| Formula | Symmetry | Case | Method | Remark | Result |
|---|---|---|---|---|---|
| monoclinic Mo3S4SeTe | Cm | P = 6 GPa | rVV10 | - | lowest optical phonon at the zone centre (negative if imaginary) 95.51 cm⁻¹ |
| tetragonal Ti4WZn3 | P4/mmm | - | PBEsol | - | lowest optical phonon at the zone centre (negative if imaginary) 86.85 cm⁻¹; resistivity from phonons at 300 K (in the basal plane) 30.82 μΩ cm; resistivity from phonons at 300 K (along c) 65.67 μΩ cm; electron-phonon coupling constant λ 0.310; electrons' mean free path at 300 K 4.763 nm |
| tetragonal Mn2FeAl | P4/mmm | - | HISS | doubtful: it relaxed to a cell whose proportions differ from the given one's by over 8% | lowest optical phonon at the zone centre (negative if imaginary) 175.6 cm⁻¹ |
| Ag2SnSe2Te | Cmc21 | - | r2SCAN | - | lowest optical phonon at the zone centre (negative if imaginary) 20.94 cm⁻¹ |
| trigonal Ba3Bi2 | P-3m1 | fixed Sr3Bi2 cell | PBEsol | - | lowest optical phonon at the zone centre (negative if imaginary) 51.36 cm⁻¹ |
| TiAs2S6 | R3 | - | PET-OMAD-S+D3(BJ) (machine-learned potential) | - | lowest optical phonon at the zone centre (negative if imaginary) 73.93 cm⁻¹ |
| monoclinic Hg2Ga2S3Se | Cm | - | r2SCAN+rVV10 | - | lowest optical phonon at the zone centre (negative if imaginary) 29.63 cm⁻¹ |
| tetragonal Cu2GaBS4 | I-4 | uniaxial [100] strain of +3% | LC-ωPBE | - | lowest optical phonon at the zone centre (negative if imaginary) 87.50 cm⁻¹ |
| rhombohedral In2GaAlSb4 | R3m | - | PBEsol | - | lowest optical phonon at the zone centre (negative if imaginary) 28.75 cm⁻¹ |
| monoclinic Li3TaSe3S | Cm | - | r2SCAN | - | lowest optical phonon at the zone centre (negative if imaginary) 62.82 cm⁻¹ |
| cubic AuSnSb | F-43m | - | LDA | - | lowest optical phonon at the zone centre (negative if imaginary) 96.04 cm⁻¹ |
| cubic Co2MnSb | Fm-3m | fixed Co2MnGa cell | r2SCAN | - | lowest optical phonon at the zone centre (negative if imaginary) 264.7 cm⁻¹ |
| In2Bi2Se5 | P-3m1 | -3% biaxial strain in the (0001) plane | r2SCAN+D3(BJ) | - | lowest optical phonon at the zone centre (negative if imaginary) 22.81 cm⁻¹ |
| BaCdBiH | P3m1 | - | PBEsol | - | lowest optical phonon at the zone centre (negative if imaginary) 79.63 cm⁻¹ |
| 3R-LaCuO2 | - | +2.4% (0001) biaxial strain, out-of-plane dimension fixed | r2SCAN | - | lowest optical phonon at the zone centre (negative if imaginary) 107.3 cm⁻¹ |
| orthorhombic YSeI | Pmmn | under biaxial strain of -3% in the (001) plane | rVV10 | - | lowest optical phonon at the zone centre (negative if imaginary) 39.04 cm⁻¹ |
| orthorhombic Mn2Co3Al | Cmmm | - | PBEsol | - | lowest optical phonon at the zone centre (negative if imaginary) 146.9 cm⁻¹ |
| LiAuMoO4 | I-4 | - | r2SCAN | - | lowest optical phonon at the zone centre (negative if imaginary) -74.12 cm⁻¹; mean electronic relative permittivity 4.156; long-wavelength refractive index (mean over directions) 2.038; birefringence (extraordinary less ordinary index) 0.188 |
| tetragonal Zr2Ge | I4/mcm | - | HISS+SOC | - | lowest optical phonon at the zone centre (negative if imaginary) 130.0 cm⁻¹ |
| monoclinic Nb4C2SeSTe2 | Cm | +1.5% (100) biaxial strain, out-of-plane dimension fixed | rVV10 | - | lowest optical phonon at the zone centre (negative if imaginary) 86.96 cm⁻¹ |
| trigonal HfTiSn2C4 | P3m1 | - | r2SCAN | - | lowest optical phonon at the zone centre (negative if imaginary) 65.28 cm⁻¹ |
| rhombohedral Ca2Pd3Si | R-3m | - | PBEsol | - | lowest optical phonon at the zone centre (negative if imaginary) 85.31 cm⁻¹; resistivity from phonons at 300 K (in the basal plane) 17.49 μΩ cm; resistivity from phonons at 300 K (along c) 7.595 μΩ cm; electron-phonon coupling constant λ 0.177; electrons' mean free path at 300 K 18.14 nm |
| Zn4SSe2Te | Amm2 | - | PBEsol | - | lowest optical phonon at the zone centre (negative if imaginary) 43.99 cm⁻¹ |
| tetragonal Ag2CuTaTe4 | P-42m | - | rev-vdW-DF2 | - | lowest optical phonon at the zone centre (negative if imaginary) -38.00 cm⁻¹ |
| tetragonal KNbO3 | P4mm | uniaxial [001] strain of +2% | SevenNet-l3i5 (machine-learned potential) | - | lowest optical phonon at the zone centre (negative if imaginary) -85.17 cm⁻¹ |
| Ag2PbSe2Te | Cmc21 | - | PBEsol | - | lowest optical phonon at the zone centre (negative if imaginary) 15.14 cm⁻¹ |
| tetragonal Ti2NbAu | P4/mmm | fixed Zr2NbAu cell | r2SCAN | - | lowest optical phonon at the zone centre (negative if imaginary) 72.45 cm⁻¹ |
| tetragonal Sr2SnAgN | P4/mmm | - | HSE06 | - | lowest optical phonon at the zone centre (negative if imaginary) -34.32 cm⁻¹ |
| cubic C | Fd-3m | +3.38% shear, axes [001] and [110] | HSE06 | - | lowest optical phonon at the zone centre (negative if imaginary) 1329 cm⁻¹ |
| magnetite (Fe3O4) | - | P = 20 GPa | r2SCAN | - | lowest optical phonon at the zone centre (negative if imaginary) 127.1 cm⁻¹ |
| orthorhombic Ba2SrO3 | Immm | uniaxial [010] strain of -3% | r2SCAN | - | lowest optical phonon at the zone centre (negative if imaginary) 59.99 cm⁻¹; mean electronic relative permittivity 3.808; long-wavelength refractive index (mean over directions) 1.951 |
| orthorhombic Ca2Mg2Au4AlGa | C222 | under biaxial strain of -4.5% in the (010) plane | PBEsol | - | lowest optical phonon at the zone centre (negative if imaginary) 15.97 cm⁻¹ |